Computed values

## LaPdPt₂Ga₂ (P3̄m1)
r²SCAN results
density of states at the Fermi level with spin-orbit coupling: 0.33 per eV per atom

## Mn₃Pt₁₂Sn (P4/mmm)
r²SCAN results
density of states at the Fermi level with spin-orbit coupling: 0.70 per eV per atom

## Sc₂Au₂Zn₁₅ (R3̄m)
r²SCAN results
density of states at the Fermi level with spin-orbit coupling: 0.34 per eV per atom

## NiPtAl2 (P4/mmm)
r²SCAN results
density of states at the Fermi level with spin-orbit coupling: 0.36 per eV per atom
cohesion energy calculated with SO coupling: 5.04 eV per atom

## AgBi2Se4 (C2/m)
r2SCAN+rVV10 results
density of states at the Fermi level with spin-orbit coupling: 0.67 per eV per atom

## La₂Pd₅Sn₃ (Ibam)
r²SCAN results
density of states at the Fermi level with spin-orbit coupling: 0.68 per eV per atom

## BaMgPt2Al (I-4m2)
r²SCAN results
density of states at the Fermi level with spin-orbit coupling: 0.43 per eV per atom

## CrPt₆In (P4/mmm)
r²SCAN results
density of states at the Fermi level with spin-orbit coupling: 1.10 per eV per atom

## Mn₄Pt₁₅Al (P4/mmm)
r²SCAN results
density of states at the Fermi level with spin-orbit coupling: 0.73 per eV per atom
cohesion energy calculated with SO coupling: 5.22 eV per atom

## Ni₇As₂Te (I4/mmm)
r²SCAN results
density of states at the Fermi level with spin-orbit coupling: 0.65 per eV per atom

## Ti₄ZnSnC₂ (P6̄m2)
r²SCAN results
density of states at the Fermi level with spin-orbit coupling: 0.32 per eV per atom

## TlCuTeSe₃ (Cmcm)
r2SCAN+rVV10 results
density of states at the Fermi level with spin-orbit coupling: 0.33 per eV per atom

## ordered W₀.₂₅Mo₀.₇₅ (C2/m)
r²SCAN results
density of states at the Fermi level with spin-orbit coupling: 0.48 per eV per atom

## WNi₁₂Sn₃ (P4/mmm)
r²SCAN results
density of states at the Fermi level with spin-orbit coupling: 0.64 per eV per atom

## Ir (R3̄m)
r²SCAN results
density of states at the Fermi level with spin-orbit coupling: 0.83 per eV per atom
cohesion energy calculated with SO coupling: 6.22 eV per atom
lab value: Ir (fcc, Fm-3m): cohesive energy 6.94 eV per atom

## Co₇Ni₂Ir (C2/m)
r²SCAN results
density of states at the Fermi level with spin-orbit coupling: 0.99 per eV per atom
cohesion energy calculated with SO coupling: 4.75 eV per atom

## CaY₅Au₆ (Cmmm)
r²SCAN results
density of states at the Fermi level with spin-orbit coupling: 0.52 per eV per atom

## IrCuZn₄ (Cmcm)
r²SCAN results
density of states at the Fermi level with spin-orbit coupling: 0.22 per eV per atom
cohesion energy calculated with SO coupling: 2.87 eV per atom

## La2AuGa2 (C2/m)
r²SCAN results
density of states at the Fermi level with spin-orbit coupling: 0.68 per eV per atom

## Hf₂NbRh (P4/mmm)
r²SCAN results
density of states at the Fermi level with spin-orbit coupling: 0.88 per eV per atom
cohesion energy calculated with SO coupling: 6.38 eV per atom

## Sr₂FeSnO₆ (Fm3̄m)
r2SCAN+U results
density of states at the Fermi level with spin-orbit coupling: 0.15 per eV per atom

## MgHf₄Co₅ (P4/mmm)
r²SCAN results
density of states at the Fermi level with spin-orbit coupling: 0.31 per eV per atom
cohesion energy calculated with SO coupling: 5.21 eV per atom

## TiPt₁₂Sn₃ (P4/mmm)
r²SCAN results
density of states at the Fermi level with spin-orbit coupling: 0.32 per eV per atom

## Ba₆AuAs₂N (P2₁/c)
r2SCAN+rVV10 results
density of states at the Fermi level with spin-orbit coupling: 0.19 per eV per atom

## ThCr2Si2-type TlCo₂S₂
r²SCAN results
density of states at the Fermi level with spin-orbit coupling: 0.39 per eV per atom

## Zr4GaC2Bi (P-6m2)
r²SCAN results
density of states at the Fermi level with spin-orbit coupling: 0.30 per eV per atom

## Ca2Au2Zn15 (R-3m)
r²SCAN results
density of states at the Fermi level with spin-orbit coupling: 0.31 per eV per atom

## Y₁₂Cu₆Bi (Im3̄)
r²SCAN results
density of states at the Fermi level with spin-orbit coupling: 0.86 per eV per atom

## La₂PtAgGe₄ (Amm2)
r²SCAN results
density of states at the Fermi level with spin-orbit coupling: 0.33 per eV per atom

## Ta₂Co₁₂P₇ (P6̄)
r²SCAN results
density of states at the Fermi level with spin-orbit coupling: 0.31 per eV per atom
cohesion energy calculated with SO coupling: 5.04 eV per atom

## Ba₂Ag₄Sn₃Sb (P4̄m2)
r²SCAN results
density of states at the Fermi level with spin-orbit coupling: 0.49 per eV per atom

## Ca₂Pt₅Au₅ (Pmmm)
r²SCAN results
density of states at the Fermi level with spin-orbit coupling: 0.42 per eV per atom